Computed values

r2SCAN gives a neutral Pt vacancy (V_Pt) (site 2 of 4) in Pt-Au-Cu compound Pt9AuCu2 in P4/mmm, tetragonal (48-atom cell, from the pure elements) a formation energy of 1.53 eV.

r2SCAN+SOC gives a neutral Sr vacancy in SrRh4P3 in P4/mmm (32-atom cell, from the pure elements) (remark: doubtful: it includes the strain energy of another functional's geometry) a formation energy of 3.26 eV.

MACE-MPA-0 (machine-learned potential) gives a neutral O vacancy (V_O) (site 1 of 5) in Ba4Hf3TiO12 (barium hafnium titanium oxide) in Amm2, orthorhombic (40-atom cell, from the pure elements) a formation energy of 6.03 eV.

PBEsol predicts that neutral La on the In site (La_In) in La-Ag-In compound LaAg3In2 in P6_3/mmc, hexagonal (36-atom cell, from the pure elements) has a formation energy of 0.65 eV.

PET-OMat-S (machine-learned potential) gives a neutral Ta vacancy (V_Ta) in Ti-Ta-Mo compound Ti6Ta2Mo in P-3, trigonal (27-atom cell, from the pure elements) a formation energy of 1.45 eV.

HSE06+D3(BJ) predicts that neutral interstitial H (H_i) in RbVOBr4 in C2, monoclinic (28-atom cell, from the pure elements) (remark: doubtful: it includes the strain energy of another functional's geometry) has a formation energy of -0.80 eV.

HSE06 predicts that a neutral Se vacancy (V_Se) (site 1 of 4) in Ta2NbMoSe8 (tantalum niobium molybdenum selenide) in P-6m2, hexagonal (36-atom cell, from the pure elements) (remark: doubtful: it includes the strain energy of another functional's geometry) has a formation energy of 3.46 eV.

HSE06 gives neutral Y on the Cu site (Y_Cu) in Y-Sc-Cu compound YScCu in I4mm, tetragonal (27-atom cell, from the pure elements) (remark: doubtful: it includes the strain energy of another functional's geometry) a formation energy of 2.08 eV.

PET-OMat-S (machine-learned potential) gives a neutral Bi vacancy (site 1 of 2) in MnBi2GeS6 in R3 (30-atom cell, from the pure elements) (remark: not the ground state) a formation energy of 1.57 eV.

PBEsol predicts that a neutral Al vacancy (V_Al) (next to 8 Co) in Co-Pt-Ni-Al compound Co2PtNi2Al5 in P4mm, tetragonal (40-atom cell, from the pure elements) has a formation energy of 3.36 eV.

r2SCAN+SOC predicts that neutral Rh on the Nb site (Rh_Nb) in NbRh5Si (niobium rhodium silicide) in P4/mmm, tetragonal (28-atom cell, from the pure elements) (remark: doubtful: it includes the strain energy of another functional's geometry) has a formation energy of 2.93 eV.

TPSS gives neutral interstitial Li (Li_i) in Sr2InTaO6 (strontium indium tantalum oxide) in C2/m, monoclinic (30-atom cell, from the pure elements) (remark: doubtful: it includes the strain energy of another functional's geometry) a formation energy of 2.37 eV.

r2SCAN gives a neutral Sn vacancy (V_Sn) in Sr-Ir-Sn compound Sr3Ir4Sn4 in I-42m, tetragonal (33-atom cell, from the pure elements) a formation energy of 2.98 eV.

TM predicts that a neutral O vacancy (V_O) (site 3 of 3) in MgNb2O6 (magnesium niobium oxide) in P2_1/c, monoclinic (36-atom cell, from the pure elements) (remark: doubtful: it includes the strain energy of another functional's geometry) has a formation energy of 6.36 eV.

MACE-MPA-0 (machine-learned potential) gives neutral As on the In site (As_In) in In2GaBAs4 in Pmm2, orthorhombic (32-atom cell, from the pure elements) a formation energy of 0.93 eV.

SevenNet-l3i5 (machine-learned potential) predicts that a neutral C vacancy (V_C) in Ta3Nb2CN4 in P3m1, trigonal (40-atom cell, from the pure elements) has a formation energy of 1.22 eV.